r2SCAN run on Ta4Nb3Re (P4/mmm) finished: N(EF) with SOC = 1.01 per eV per atom
r2SCAN run on Sc4Pt5Al (P4/mmm) finished: N(EF) with SOC = 0.39 per eV per atom, atomisation energy per atom including spin-orbit effects = 5.75 eV per atom
r2SCAN run on NiIrGa (Cm) finished: N(EF) with SOC = 0.51 per eV per atom
r2SCAN run on CoNi2IrAl4 (R-3m) finished: N(EF) with SOC = 0.37 per eV per atom, atomisation energy per atom including spin-orbit effects = 5.02 eV per atom
r2SCAN+rVV10 run on La8SnAs5 (I-4) finished: N(EF) with SOC = 0.82 per eV per atom
r2SCAN run on YAu2GaAl (P4/nmm) finished: N(EF) with SOC = 0.39 per eV per atom
r2SCAN+rVV10 run on Sn3Bi2Sb6 (R-3m) finished: N(EF) with SOC = 0.22 per eV per atom
r2SCAN run on LaPt2Zn3 (P6/mmm) finished: N(EF) with SOC = 0.44 per eV per atom, atomisation energy per atom including spin-orbit effects = 3.85 eV per atom
r2SCAN+rVV10 run on Ag2PbRuBr8 (P2/m) finished: N(EF) with SOC = 0.33 per eV per atom
r2SCAN run on URhGeO (P4/nmm) finished: N(EF) with SOC = 0.61 per eV per atom
r2SCAN+rVV10 run on MgSbBr6 (R-3m) finished: N(EF) with SOC = 0.43 per eV per atom
r2SCAN run on Ca8Rh2Sn (C2/m) finished: N(EF) with SOC = 0.59 per eV per atom